r²SCAN+rVV10 predicts that an As-for-Pd substitution in L12 TiPd<sub>3</sub> (1 in 24) has a substitution energy of 1.95 eV.
DFT-r2SCAN predicts that a (010)-oriented monoclinic Hf<sub>3</sub>BSe<sub>3</sub> surface (P2<sub>1</sub>/m, no. 11) (7.1 Å film) has a specific surface energy of 1.52 J m-2.
DFT (LDA) predicts that a (11-20)-oriented trigonal BaTaRhO<sub>6</sub> surface (P312, no. 149) (10.5 Å film) (remark: doubtful: it includes the strain energy of another functional's geometry) has a specific surface energy of 0.87 J m-2.
DFT-HSE06 gives a (100)-oriented orthorhombic WSi<sub>2</sub>C<sub>3</sub> surface (Imm2, no. 44) (7.6 Å film) a calculated band gap of 0.00 eV.
DFT-HSE06 predicts that the (001) surface of ScPdGa (Pnma) (11.2 Å film) has a calculated band gap of 0.00 eV.
DFT-PBEsol gives the (010) surface plane of monoclinic lead titanate (PbTiO<sub>3</sub>) (C2/m, no. 12) (7.6 Å film) an ionisation energy of 5.10 eV. Experiment gives PbTiO3 (P4mm) an ionisation energy of 6.9 eV (valence band maximum relative to vacuum).
DFT-PBEsol gives LaRhNiAl2 (P4/nmm) a bulk modulus B of 111 GPa.
DFT-r2SCAN gives a (001)-oriented orthorhombic Sc<sub>3</sub>SeS<sub>2</sub> surface (Immm, no. 71) (16.7 Å film) a density of states N(E) averaged over approximately E<sub>F</sub> ± 0.2 eV of 0.643 states/eV per atom.